Simulation summary

S incorporated on the O sublattice (2-fold site) in WInO4 in P21/c (1-in-16 replacement) was studied in SOGGA (remark: doubtful: it includes the strain energy of another functional's geometry), where its energy of substitution equals 3.59 eV.